| Formula | Symmetry | System | Method | Remark | Result |
|---|---|---|---|---|---|
| Zr3Pd4 | No. 148 | zinc substitutional on palladium (site 2 of 3), 1 in 16 | r²SCAN+SOC | - | DOS near EF (about ±0.4 eV) 0.708 states/eV per atom |
| SrCu2O3 | Cmmm | Co substituting for Cu, 8.33% Co | DFT-HSE06 | - | DOS near EF (about ±0.4 eV) 0.000 states/eV per atom; net spin magnetization integrated over the cell 2 Bohr magnetons; largest local spin magnetic moment μ_spin 2.575 Bohr magnetons |
| Cu2HgSnSTe3 | No. 8 | indium substitutional on mercury, 1 in 4 | SG4 | - | DOS near EF (about ±0.4 eV) 0.208 states/eV per atom |
| InAl5P3As3 | No. 156 | neutral phosphorus-on-arsenic antisite (site 1 of 3), 36-atom cell | optB86b-vdW | - | DOS near EF (about ±0.4 eV) 0.252 states/eV per atom |
| La3Ga3Al8 | No. 71 | tin substitutional on gallium (10-fold site), 1 in 9 | DFT-PBEsol | - | DOS near EF (about ±0.4 eV) 0.388 states/eV per atom |
| Sc6Sn2Ge | No. 157 | neutral scandium monovacancy (11-fold site), 27-atom cell | BEEF-vdW | - | DOS near EF (about ±0.4 eV) 1.319 states/eV per atom |
| In8N5As3 | No. 156 | - | DFT-r2SCAN | - | DOS near EF (about ±0.4 eV) 0.084 states/eV per atom |
| Pt3Cu2 | No. 83 | neutral copper monovacancy, 30-atom cell | r²SCAN+SOC | - | DOS near EF (about ±0.4 eV) 0.906 states/eV per atom |
| Rh3Ga4 | R-3m | neutral Ga vacancy (11-fold site), 28-atom cell | DFT-HSE06 | - | DOS near EF (about ±0.4 eV) 0.355 states/eV per atom |
| body-centered cubic Na | - | substitutional zirconium, 1 in 32 | DFT (LDA) | doubtful: the k-mesh, or the interpolation on it, may be too coarse | DOS near EF (about ±0.4 eV) 0.652 states/eV per atom |
| MnFe2Ni9 | No. 65 | silver substitutional on nickel (site 4 of 4), 5.56% Ag | DFT (LDA) | - | DOS near EF (about ±0.4 eV) 0.878 states/eV per atom; spin polarization near EF -35.86 %; net spin magnetization integrated over the cell 28.24 Bohr magnetons; largest local spin magnetic moment μ_spin 3.345 Bohr magnetons |
| Zr3O | No. 182 | bismuth substitutional on zirconium, 1 in 18 | AM05 | - | DOS near EF (about ±0.4 eV) 0.710 states/eV per atom |
| YSc2GaN | P4/mmm | neutral O interstitial, 30-atom cell | DFT-r2SCAN | - | DOS near EF (about ±0.4 eV) 0.408 states/eV per atom |
| Ag5Al3 | P-4m2 | neutral B interstitial, 32-atom cell | DFT-r2SCAN | - | DOS near EF (about ±0.4 eV) 0.276 states/eV per atom |
| Ti2VC2 | No. 12 | - | HSEsol | - | DOS near EF (about ±0.4 eV) 0.404 states/eV per atom |
| AgCr4MnSe8 | No. 119 | sulfur substitutional on selenium (next to 3 Cr and 1 Mn), 1 in 16 | DFT-PBEsol | - | DOS near EF (about ±0.4 eV) 0.281 states/eV per atom; spin polarization near EF 88.07 %; net spin magnetization integrated over the cell 32 Bohr magnetons; largest local spin magnetic moment μ_spin 3.989 Bohr magnetons |